First-principles data

process FNO2(g) + e⁻ → FNO(g) + O⁺(g) + 2e⁻ by B2GP-PLYP-D3(BJ)//ωB97X-D3(BJ) (remark: not checked against measurements) → thermochemical threshold energy at 0 K 16.47 eV